r2SCAN meta-GGA predicts that monoclinic Ga2ScLa2 [#12] has a mean Bader atomic volume of lanthanum of 28.2 Å^3, a mean Bader atomic volume of scandium of 14.7 Å^3 and a mean Bader atomic volume of gallium of 32.9 Å^3.

r2SCAN meta-GGA gives Zr2InSb2 [P4/mbm] an intraband plasma frequency of 2.50 eV, a square root of the mean-square Fermi velocity of 3.33 ×10⁵ m/s, a product of electrical resistivity ρ and carrier mean free path λ of 27.6 ×10⁻¹⁶ Ω m², a lowest plasma frequency ω_p of 2.32 eV, a largest principal value of ω_p of 2.82 eV and a resistivity scaling figure of merit ρλ for the best axis of 20.7 ×10⁻¹⁶ Ω m².

r2SCAN meta-GGA gives orthorhombic Zn2Ba2Si3 [#63] a volume per atom of 23.6 Å³ per atom.

r2SCAN+rVV10 gives monoclinic RbN2H6Br [#15] a Br 4p electron count per atom (filled states) of 5.7 and a VBM-referenced center of mass of the occupied Br 4p partial DOS of -0.44 eV.

r2SCAN meta-GGA predicts that Rb2Pd3ZrS6 [Fmmm] has a mean Bader charge on rubidium atoms of 0.86 e, a mean Bader charge on palladium atoms of 0.29 e, a mean Bader charge on zirconium atoms of 2.12 e and a mean Bader charge on sulfur atoms of -0.78 e.

r2SCAN+rVV10 predicts that monoclinic K3GeTe3 [#15] has a theoretical direct band gap of 1.55 eV and a theoretical electronic band gap E_g with SOC included of 1.41 eV.

r2SCAN meta-GGA gives orthorhombic Bi3NaO4Cl2 [#38] a volume per atom of 18.5 Å³ per atom.

r2SCAN+U predicts that monoclinic SnCoBiO5 [#15] has a Sn 5s electron count per atom (filled states) of 0.6, a VBM-referenced center of mass of the occupied Sn 5s partial DOS of -6.81 eV, a Sn 5p electron count per atom (filled states) of 0.9, a VBM-referenced center of mass of the occupied Sn 5p partial DOS of -4.34 eV, an O 2p electron count per atom (filled states) of 5.1 and a VBM-referenced center of mass of the occupied O 2p partial DOS of -2.72 eV.